Computed values

Formula, Symmetry, System, Theory, Remark, Result
bare β-Si3N4(0001), -, "surface Si atom (bonded to 3 N, and to C of the adsorbate; 0.2 Å below the adsorbate-free surface's top heavy atom) beside intact adsorbed hexafluorobutadiene, coverage 0.67 per nm²", r²SCAN+rVV10, "the surface is metastable, as it has a lower form; at best metastable, as a reacted form is lower", smallest bond length d(Si–N) 1.63 Å; d_max(Si–N) 1.82 Å; Si–C bond length to the adsorbate 1.96 Å
amorphous oxide with a metal composition of In:Ga:Zn = 2:1:3, -, "Zn atom (bonded to 4 O; 2.83 Å from the defect) at an O vacancy (charge +2; the missing O was bonded to 2 Ga and 1 Zn; nearest metals Ga at 1.4 Å, Zn at 2.2 Å, Ga at 2.5 Å, Zn at 2.7 Å and Zn at 2.8 Å)", r²SCAN, "not checked against measurements; a learned potential made the glass; includes a lasting rearrangement of the glass; without the cell's charged background, about 0.2 eV higher per unit of positive charge; with the core hole its sign may differ", "Zn 1s binding energy shift in the initial-state approximation, relative to the Zn mean in the pristine film 0.09 eV; initial-state Zn 1s core-level binding energy shift relative to the same atom in the defect-free structure 0.52 eV"
boron nitride (BN), F-43m, "complex of the nitrogen vacancy and a beryllium atom occupying a boron lattice site, charge -1, spin 1/2, about Cs symmetry, nucleus: Be with 3 N at 1.67 to 1.70 Å, part of the defect, 2.48 Å from the atom with the most spin", DD-PBE0 on HSE06 geometries, -, ⁹Be Fermi contact parameter 3.28 MHz; dipolar hyperfine coupling constant T of ⁹Be (A∥ = a_iso + 2T) -0.98 MHz; ⁹Be quadrupole coupling constant 0.78 MHz; Voronoi spin population of the atom 0.035 electrons
diffusion of the interstitial Cu along the Σ11 (113)[1-10] symmetric tilt grain boundary in rock-salt TiN, -, -, r²SCAN, not checked against measurements, ΔE_m ([1-10]) 0.83 eV